BEEF-vdW gives SrIrGe2 [#166] a near-Fermi-level density of states (DOS, window half-width ≈ 0.2 eV) of 0.620 states/eV per atom and an average v_F of 3.981 10⁵ m/s.

HSEsol predicts that Fe2RuCd3 [P4/mmm] (remark: doubtful: the cell isn't fully relaxed) has a near-Fermi-level density of states (DOS, window half-width ≈ 0.2 eV) of 0.378 states/eV per atom, a spin polarization near the Fermi level of -28.91 % and a maximum local spin moment of 3.283 μ_B.

DFT (LDA) gives Pb2Si3 [R-3m] a near-Fermi-level density of states (DOS, window half-width ≈ 0.2 eV) of 0.094 states/eV per atom, a shear modulus (VRH average) of 37.41 GPa, an E_VRH of 93.05 GPa, a C11 of 115.8 GPa, a C12 of 38.63 GPa and a C13 of 27.37 GPa.

v2-sregTM gives Mo2Rh [#227] a near-Fermi-level density of states (DOS, window half-width ≈ 0.2 eV) of 0.638 states/eV per atom.

DFT (PBEsol) gives HfSe [#194] a near-Fermi-level density of states (DOS, window half-width ≈ 0.2 eV) of 0.273 states/eV per atom, an average v_F of 5.109 10⁵ m/s, an intraband plasma frequency ω_p (isotropic average) of 3.532 eV, a ħω_p,ab of 3.488 eV, a Drude plasma energy ħω_p along the c axis of 3.619 eV and a ρ_0λ averaged over transport directions of 24.92 10⁻¹⁶ Ω m².

hybrid DFT (HSE06) gives B2 RuAl [Pm-3m] (+1.5% shear strain between [001] and [110]) a near-Fermi-level density of states (DOS, window half-width ≈ 0.2 eV) of 0.623 states/eV per atom, an average v_F of 6.769 10⁵ m/s, an energy difference ΔE with respect to the unstrained lattice of 1.241 meV per atom and a shear stress component of 2.011 GPa.

hybrid DFT (HSE06) predicts that Ir4Cu3 [#146] (at 5 GPa) has a near-Fermi-level density of states (DOS, window half-width ≈ 0.2 eV) of 0.659 states/eV per atom.

DFT (PBEsol) gives Ni8Ga [#139] a near-Fermi-level density of states (DOS, window half-width ≈ 0.2 eV) of 1.399 states/eV per atom, a spin polarization near the Fermi level of -56.96 %, a shear modulus (VRH average) of 94.73 GPa, an E_VRH of 248.6 GPa, a C11 of 377.5 GPa and a C12 of 102.7 GPa.

revTPSS gives Sc2Y [#139] a near-Fermi-level density of states (DOS, window half-width ≈ 0.2 eV) of 1.820 states/eV per atom and an average v_F of 2.424 10⁵ m/s.

DFT (r2SCAN) predicts that TiCu4ZnAl2 [#123] has a near-Fermi-level density of states (DOS, window half-width ≈ 0.2 eV) of 0.392 states/eV per atom.

hybrid DFT (HSE06) predicts that CuAl7 [#47] (on the lattice of AgAl7) has a near-Fermi-level density of states (DOS, window half-width ≈ 0.2 eV) of 0.315 states/eV per atom.

DFT (PBEsol) predicts that TaSi [#187] has a near-Fermi-level density of states (DOS, window half-width ≈ 0.2 eV) of 0.399 states/eV per atom, an average v_F of 6.675 10⁵ m/s, an intraband plasma frequency ω_p (isotropic average) of 5.917 eV, a ħω_p,ab of 6.218 eV, a Drude plasma energy ħω_p along the c axis of 5.261 eV and a ρ_0λ averaged over transport directions of 11.28 10⁻¹⁶ Ω m².

r2SCAN+SOC predicts that Lu2AsTe [#160] has a near-Fermi-level density of states (DOS, window half-width ≈ 0.2 eV) of 0.440 states/eV per atom and an average v_F of 4.387 10⁵ m/s.

optB88-vdW predicts that Ti2VAl2 [#38] has a near-Fermi-level density of states (DOS, window half-width ≈ 0.2 eV) of 0.911 states/eV per atom.

LAK gives Hf3Se2 [#139] a near-Fermi-level density of states (DOS, window half-width ≈ 0.2 eV) of 0.279 states/eV per atom.

SOGGA predicts that infinite-layer SrCuO2 [P4/mmm] (+6.75% shear strain between [110] and [001]) has a near-Fermi-level density of states (DOS, window half-width ≈ 0.2 eV) of 0.177 states/eV per atom, an average v_F of 6.771 10⁵ m/s, an energy difference ΔE with respect to the unstrained lattice of 10.35 meV per atom and a shear stress component of 3.807 GPa.

r2SCAN+rVV10 predicts that Co2Al2Si [#164] (+2% uniaxial strain along [0001], other dimensions held) has a near-Fermi-level density of states (DOS, window half-width ≈ 0.2 eV) of 0.593 states/eV per atom, an energy difference ΔE with respect to the unstrained lattice of 4.836 meV per atom and a uniaxial stress (tension positive) of 5.990 GPa.

DFT (LDA) predicts that Pb2SiGe3 [#8] (at 4 GPa) has a near-Fermi-level density of states (DOS, window half-width ≈ 0.2 eV) of 0.042 states/eV per atom.

DFT (r2SCAN) gives ZnInGe3 [#8] (remark: doubtful) a near-Fermi-level density of states (DOS, window half-width ≈ 0.2 eV) of 0.254 states/eV per atom.

DFT (PBEsol) predicts that Co2SnSi2 [P-3m1] has a near-Fermi-level density of states (DOS, window half-width ≈ 0.2 eV) of 0.404 states/eV per atom, a shear modulus (VRH average) of 50.62 GPa, an E_VRH of 137.4 GPa, a C11 of 201.2 GPa, a C12 of 123.2 GPa and a C13 of 122.2 GPa.

revTPSS gives Zr3W2 [I4/mmm] a near-Fermi-level density of states (DOS, window half-width ≈ 0.2 eV) of 1.483 states/eV per atom.

DFT (r2SCAN) gives MgPt2In [I4/mmm] a near-Fermi-level density of states (DOS, window half-width ≈ 0.2 eV) of 0.232 states/eV per atom and an average v_F of 10.64 10⁵ m/s.

hybrid DFT (HSE06) gives AlB2-type ScB2 (+1.6% biaxial strain in the (0001) plane, other dimensions held) a near-Fermi-level density of states (DOS, window half-width ≈ 0.2 eV) of 0.218 states/eV per atom, an average v_F of 7.405 10⁵ m/s, an energy difference ΔE with respect to the unstrained lattice of 8.992 meV per atom and an average in-plane stress (σ_xx + σ_yy)/2 (tensile > 0) of 8.739 GPa.

hybrid DFT (HSE06) gives RuPd [#129] a near-Fermi-level density of states (DOS, window half-width ≈ 0.2 eV) of 0.788 states/eV per atom and an average v_F of 6.052 10⁵ m/s.

DFT (LDA) predicts that ZrSn2Se4Te2 [#156] (-0.75% biaxial strain in the (0001) plane) has a near-Fermi-level density of states (DOS, window half-width ≈ 0.2 eV) of 0.203 states/eV per atom, an energy difference ΔE with respect to the unstrained lattice of 1.006 meV per atom and an average in-plane stress (σ_xx + σ_yy)/2 (tensile > 0) of -0.832 GPa.

SG4 predicts that MgRuGa [#47] has a near-Fermi-level density of states (DOS, window half-width ≈ 0.2 eV) of 0.625 states/eV per atom, an average v_F of 4.349 10⁵ m/s, a shear modulus (VRH average) of 52.85 GPa, an E_VRH of 136.5 GPa, a Poisson's ratio (Hill) of 0.292 and a v_L (polycrystal) of 5.464 km s⁻¹.

hybrid DFT (HSE06) gives Ba2ZrNbO6 [#225] a near-Fermi-level density of states (DOS, window half-width ≈ 0.2 eV) of 0.174 states/eV per atom.

DFT (r2SCAN) gives FePtCu2 [P4mm] a near-Fermi-level density of states (DOS, window half-width ≈ 0.2 eV) of 0.479 states/eV per atom, an average v_F of 5.464 10⁵ m/s, a spin polarization near the Fermi level of -40.68 % and a maximum local spin moment of 3.186 μ_B.

HISS predicts that Zn3Al [#12] (-2% biaxial strain in the (010) plane) has a near-Fermi-level density of states (DOS, window half-width ≈ 0.2 eV) of 0.236 states/eV per atom and an average v_F of 15.04 10⁵ m/s.

HISS gives Nb4GaC2P [#187] a near-Fermi-level density of states (DOS, window half-width ≈ 0.2 eV) of 0.292 states/eV per atom.

r2SCAN+SOC gives La3SeS2 [#164] (on the lattice of Y3SeS2) a near-Fermi-level density of states (DOS, window half-width ≈ 0.2 eV) of 0.466 states/eV per atom.

HSEsol+SOC predicts that BaCaZn [#129] has a near-Fermi-level density of states (DOS, window half-width ≈ 0.2 eV) of 0.837 states/eV per atom.